First-principles data

| Formula | Space group | Functional | Result |
|---|---|---|---|
| MgLiH$_3$ | R3c, No. 161 | DD-r²SCANH | E$_g$^dir − E$_g$ (DD-r2SCANH) 0.32 eV |
| BeRbF$_3$ | Pnma, No. 62 | r²SCAN+rVV10 | magnetization M 0.00 μB per atom |